- Sn2Pd [Fm-3m], neutral Sn on the Pd site (Sn_Pd), supercell of 24 atoms: HSE06 hybrid DFT (remark: doubtful) average DOS within approximately ±0.4 eV of the Fermi level 0.425 states/eV per atom
- In2PdHf6 [P-62m], neutral vacant Hf site (Vac_Hf) (13-fold site), 27-atom supercell, referenced to the pure elements: PET-OMAD-S (machine-learned potential) formation enthalpy 2.3 eV